compound  case  method  remark  energy change on moving the solute from a substitutional site in bulk NiSi to the segregation site [eV]
Cl substituting for Ni at the (101) twin boundary in MnP-type NiSi  substituting for Ni on the boundary plane, one solute atom per 1.01 nm²  r2SCAN meta-GGA  not checked against measurements; the solute relaxes over 1 Å off that site  -2.81